Calculated properties

| crystal | space group | theory | result |
|---|---|---|---|
| monoclinic Ti4Ni3Zn2 | C2/m, no. 12 | DFT-r2SCAN | partial DOS of Ti 3d states at EF per eV and Ti atom 1.06; partial DOS of Ni 3d states at EF per eV and Ni atom 0.53; partial DOS of Zn 3d states at EF per eV and Zn atom 0.019 |
| zeta-Cu10Sb3 | - | DFT-r2SCAN | modulus of elasticity in shear 36.1 GPa; Young's modulus 98.0 GPa; Poisson's ratio 0.36; mass density 9.00 g/cm^3; inverse volume compressibility 113 GPa; elastic anisotropy (universal index) 0.53 |
| K7BaY2B15O30 | R32 | DFT-r2SCAN | me* 0.65 m_0 |
| triclinic KHg(HF2)F4 | P-1, no. 2 | r2SCAN shifted to the HSE06 gap | index of refraction at 589 nm for light polarized 28° from the c-axis 1.41; refractive index for 589 nm light polarised at an angle of 34° to the b-axis 1.82; 589 nm refractive index along an indicatrix axis inclined at 38° to a 1.86 |
| monoclinic LiUCl5 | C2/c, no. 15 | r2SCAN+U | hole mass along an axis tilted 2° from [101] 2.3 m_0; hole effective mass along b 43 m_0 |
| orthorhombic Sc3BS6 | Cmc2_1, no. 36 | DFT-r2SCAN | electron effective mass along [100] 0.45 m_0; me* along b 2.0 m_0; effective mass of electrons along the crystallographic c axis 3.6 m_0 |
| Pb2NiNpO8 | Cmmm | DFT-HSE06 | magnitude of the largest Ni magnetic moment within atomic spheres 1.72 Bohr magnetons; magnitude of the largest Np magnetic moment within atomic spheres 1.03 Bohr magnetons |
| MnNi6Ir | P4/mmm | r2SCAN+SOC | magnetocrystalline anisotropy coefficient 6.25 MJ/m³; magneto-crystalline anisotropy energy E_MCA 0.51 meV per magnetic atom; anisotropy field 13 T; magnetic hardness parameter κ 2.26; theoretical (BH)_max 305 kJ/m³; spin magnetization 1.24 T |